Computed values

Formula; Case; Functional; Remark; Result
Ge dopant on the Ga sublattice at the (21-30)-plane 180° domain wall in wurtzite GaN; array of kinks spaced 2.5 cells apart on an IDB*, wall moves as the kinks move, defect of charge +1, wall area 87 Å²/defect; r²SCAN+rVV10; "not checked against measurements; uncorrected for its images' field, which can attract the wall"; "energy barrier for the DW to step through the point defect, easy direction of motion 1.340 eV; migration barrier for the domain-wall step through the defect, harder direction 1.341 eV; overall energy barrier for the domain wall to pass the defect, easier direction 1.341 eV; ΔE_barrier for the DW to pass the defect, overall, harder direction 1.406 eV"
Fe substituting for Ti at the 180° domain wall on (110) in tetragonal PbTiO3; under SrTiO3 epitaxial constraint on a and b, charge state -1, defect at (0.5, 0.5, 0.5) in paraelectric-cell coordinates, wall area per defect 91 Å²; r²SCAN+rVV10; "not checked against measurements; uncorrected for its images' field, which can attract the wall"; "energy barrier for the DW to step through the point defect, easy direction of motion 0.148 eV; migration barrier for the domain-wall step through the defect, harder direction 0.148 eV; overall energy barrier for the domain wall to pass the defect, easier direction 0.365 eV; ΔE_barrier for the DW to pass the defect, overall, harder direction 0.365 eV"
B dopant on the Zn sublattice at the (21-30)-plane 180° domain wall in wurtzite ZnO; array of kinks spaced 2.5 cells apart on an IDB*, wall moves as the kinks move, defect of charge +1, wall area 89 Å²/defect; r²SCAN on r²SCAN+rVV10 geometries; "not checked against measurements; uncorrected for its images' field, which can attract the wall"; "energy barrier for the DW to step through the point defect, easy direction of motion 0.395 eV; migration barrier for the domain-wall step through the defect, harder direction 0.406 eV; overall energy barrier for the domain wall to pass the defect, easier direction 0.682 eV; ΔE_barrier for the DW to pass the defect, overall, harder direction 0.683 eV"
Mg-doped 180° (010) domain wall (Mg on the Hf site) in the polar orthorhombic Pca2_1 phase of HfO2; tetragonal mode preserved across the wall, polar layers in registry, charge state -2, defect at (0, 0, 0) in the nonpolar parent cell, one defect per 53 Å² of wall, wall motion with O remaining inside its cation tetrahedron; LDA on r²SCAN+rVV10 geometries; "not checked against measurements; uncorrected for its images' field, which can attract the wall; may be far too low, as this method favours a form midway through the step"; "energy barrier for the DW to step through the point defect, easy direction of motion 0.121 eV; migration barrier for the domain-wall step through the defect, harder direction 0.391 eV"
polar orthorhombic Pca2₁ HfO2 with an O vacancy at the 180° domain wall on (100); defect of charge +1 at the 3-coordinated O site (0.25, 0.75, 0.25) in paraelectric parent coordinates, one per 51 Å² of wall, tetragonal pattern unreversed, polar layers unshifted, oxygen staying within its cation tetrahedron as the wall advances; r²SCAN+rVV10; "not checked against measurements; the wall slides freely from some places; the fixed cell favours places midway through a step; depends on the cell's width; uncorrected for its images' field, which can attract the wall"; "energy barrier for the DW to step through the point defect, easy direction of motion 0.060 eV; migration barrier for the domain-wall step through the defect, harder direction 0.082 eV; overall energy barrier for the domain wall to pass the defect, easier direction 0.562 eV; ΔE_barrier for the DW to pass the defect, overall, harder direction 0.566 eV"